First-principles data

cubic B3InN4 (space group P-43m, #215) by revPBE → hole effective mass m_h* harmonically averaged over directions 0.964 m_e
triclinic As6In10P3Sb (space group P1, #1), [001], [100] shear strain component = +3% by GGA-PBEsol → E(ε) − E(0) 2.373 meV atom⁻¹, shear stress 0.965 GPa
cubic Si2W (space group Fm-3m, #225) by SevenNet-0 (machine-learned potential) → total-energy difference E − E_P6222 437.2 meV atom⁻¹
L12 ScGa3 (space group Pm-3m), on the lattice of ScAl3 by GGA-PBE → N(E) within ~0.2 eV of E_F 0.463 states/eV per atom, mean magnitude of the group velocity on the Fermi surface 5.949 10⁵ m/s, unscreened plasma energy averaged over polarisation directions 6.960 eV, ρ × λ (directional average) 8.785 10⁻¹⁶ Ω m²
tetragonal IrLaO4Rb (space group I4mm, #107) by LDA → N(E) within ~0.2 eV of E_F 0.591 states/eV per atom
rhombohedral AsIn4P2Sb (space group R3m, #160) by MACE-MPA-0 (machine-learned potential) → shear modulus (VRH average) 20.51 GPa, VRH Young's modulus 54.55 GPa, stiffness matrix element C11 87.34 GPa, stiffness matrix element C12 39.22 GPa, stiffness matrix element C13 34.24 GPa, stiffness matrix element C33 89.99 GPa
tetragonal Mg2O5Zn3 (space group I-4m2, #119) by SevenNet-0 (machine-learned potential) → incompressibility 122 GPa
trigonal Ga2InN3 (space group P3m1, #156) by mBJ → hole effective mass m_h* harmonically averaged over directions 0.502 m_e